Simulation summary

La3YSn12 [P4/mmm] / r2SCAN / elastic constant (C11): 81.0 GPa / elastic constant (C12): 49.6 GPa / elastic constant (C13): 49.8 GPa / elastic constant (C33): 81.7 GPa / elastic constant (C44): 34.8 GPa / elastic constant (C66): 33.6 GPa
V2O3F [Cmcm] / r2SCAN+U / nearest neighbours (V–O): 1.73 Å / nearest neighbours (V–F): 1.98 Å
V$_3$FeMg$_2$O$_{11}$ [P-1, no. 2] / r2SCAN+U / electron density of states mass: 11 m_e / effective density of conduction states at 300 K: 9.3e+20 per cm³ / distance to the next conduction band of its spin: 0.09 eV / hole mass: 18 m_e / hole density of states mass: 9.3 m_e / effective density of valence states at 300 K: 7.1e+20 per cm³
Fe2(C2O4)(HPO4)2·4H2O [P21/c] / r2SCAN+U+rVV10 / elastic constant (C11): 55.2 GPa / elastic constant (C12): 28.8 GPa / elastic constant (C13): 18.5 GPa / elastic constant (C22): 76.9 GPa / elastic constant (C23): 32.5 GPa / elastic constant (C33): 89.2 GPa